Calculated properties

revPBE predicts that rock salt SiC [Fm-3m] (under uniaxial strain of +1.2% in the [111] direction) has a density of states within about 0.2 eV of the Fermi level of 0.153 states/eV per atom and a mean Fermi velocity of 5.046 10⁵ m/s.

r2SCAN+rVV10 predicts that hexagonal zirconium molybdenum sulfide ZrMoS4 [P-6m2] (biaxially strained by +3% in the (0001) plane) (remark: doubtful) has a density of states within about 0.2 eV of the Fermi level of 0.174 states/eV per atom.

LAK predicts that orthorhombic Ta-Al compound Ta3Al5 [Pmmm] has a density of states within about 0.2 eV of the Fermi level of 0.430 states/eV per atom.

PBE gives tetragonal Mn-Fe-Pt-Ni compound MnFePtNi [P4mm] a density of states within about 0.2 eV of the Fermi level of 0.704 states/eV per atom, a mean Fermi velocity of 3.764 10⁵ m/s, a spin polarisation near the Fermi level of -40.09 % and a largest spin moment on one atom of 3.401 μB.

r²SCAN predicts that B2 ZnY [Pm-3m] (remark: doubtful: the average over energy may be far from the value at the Fermi level itself, and can even change the other way) has a density of states within about 0.2 eV of the Fermi level of 0.895 states/eV per atom.

PBEsol gives orthorhombic TiGeSi [Fdd2] (biaxially strained by -0.8% in the (001) plane) a density of states within about 0.2 eV of the Fermi level of 0.358 states/eV per atom, an energy relative to the unstrained cell of 2.941 meV/atom and a mean in-plane stress, positive in tension of -3.482 GPa.

PBEsol gives VHfTa2C2 [Amm2] (at 6 GPa) a density of states within about 0.2 eV of the Fermi level of 0.504 states/eV per atom.

PBE predicts that orthorhombic ordered NiGe0.5Si0.5 [Pmc21] (+2.25% shear, axes [010] and [001]) has a density of states within about 0.2 eV of the Fermi level of 0.306 states/eV per atom, an energy relative to the unstrained cell of 2.357 meV/atom and a shear stress of 2.583 GPa.

PBE gives rhombohedral TiHfBN [R3m] (biaxially strained by -0.5% in the (0001) plane) a density of states within about 0.2 eV of the Fermi level of 0.222 states/eV per atom, a mean Fermi velocity of 4.205 10⁵ m/s, an energy relative to the unstrained cell of 0.830 meV/atom and a mean in-plane stress, positive in tension of -2.180 GPa.

vdW-DF2 predicts that Hf2ZrSe3Te3 [Cm] (+2% uniaxial strain along [010]) has a density of states within about 0.2 eV of the Fermi level of 0.151 states/eV per atom.

PBEsol predicts that tetragonal vanadium zirconium silicide V2ZrSi2 [I4/mmm] has a density of states within about 0.2 eV of the Fermi level of 0.544 states/eV per atom, a Drude plasma energy (mean over directions) of 3.866 eV, a Drude plasma energy (in the basal plane) of 3.854 eV, a Drude plasma energy (along c) of 3.889 eV, a resistivity times mean free path, ρλ (mean over directions) of 13.46 10⁻¹⁶ Ω m² and a resistivity times mean free path, ρλ (in the basal plane) of 13.28 10⁻¹⁶ Ω m².

LDA (VWN) predicts that hexagonal Pt-Ag compound PtAg [P-6m2] has a density of states within about 0.2 eV of the Fermi level of 0.391 states/eV per atom and a mean Fermi velocity of 8.697 10⁵ m/s.

TPSS gives trigonal titanium lead carbide TiPb2C3 [P3m1] a density of states within about 0.2 eV of the Fermi level of 0.569 states/eV per atom.

PBE gives hexagonal ZrWS2Te2 [P-6m2] a density of states within about 0.2 eV of the Fermi level of 0.551 states/eV per atom.

PBE predicts that B2 CoTi has a density of states within about 0.2 eV of the Fermi level of 0.921 states/eV per atom, a mean Fermi velocity of 3.427 10⁵ m/s, a spin polarisation near the Fermi level of 41.09 % and a largest spin moment on one atom of 0.943 μB.

PBEsol gives monoclinic In-Sn compound In6Sn [C2/m] (biaxially strained by -0.75% in the (001) plane) (remark: doubtful: the k-mesh, or the interpolation on it, may be too coarse) a density of states within about 0.2 eV of the Fermi level of 0.443 states/eV per atom.